Q: What does PET-OMAD-S+D3(BJ) (machine-learned potential) give for In6Ga6TeS2Se9 [P31m]?
A: The E_form is -0.45 eV per atom.

Q: What does SevenNet-0 (machine-learned potential) give for Cu2TeSe [P-6m2]?
A: The E_form is -0.04 eV per atom.

Q: What does SCAN give for Nb3Au [Pm-3n] (remark: doubtful: it includes the strain energy of another functional's geometry)?
A: The E_form is -0.24 eV per atom.

Task: estimate the MACE-MPA-0 (machine-learned potential) result for Co3Cu2 [Immm].
Answer: E_form 0.09 eV per atom

Task: estimate the MACE-MPA-0 (machine-learned potential) result for CsCl-type LiPb.
Answer: E_form -0.27 eV per atom
Measurements on it find a formation enthalpy of -61.2 kJ/mol (β-brass type, 298 K).

Task: estimate the DFT-PBEsol result for 2H-BaCoO3 [P63/mmc].
Answer: E_form -1.93 eV per atom

Task: estimate the DFT-r2SCAN result for a sheet of SnPtSe3S.
Answer: E_form -0.45 eV per atom

Task: estimate the optB86b-vdW result for HfSTe [P3m1] (remark: doubtful: it includes the strain energy of another functional's geometry).
Answer: E_form -1.27 eV per atom

Task: estimate the DFT-r2SCAN result for Sr2ZrSnO6 [Fm-3m].
Answer: E_form -3.02 eV per atom

Task: estimate the DFT-PBEsol result for Si4SnGe3 [Pm].
Answer: E_form 0.08 eV per atom

Task: estimate the DFT-r2SCAN result for spinel Co2CuS4.
Answer: E_form -0.53 eV per atom

Task: estimate the PET-OMAD-S (machine-learned potential) result for Si2GeSn [P3m1].
Answer: E_form 0.10 eV per atom